DFT results

Within MACE-MPA-0 (machine-learned potential), the Sn2AuSb (10-10) surface (R-3m) (6.1 Å thick layer) is found to have a specific surface energy of 0.4 J m-2.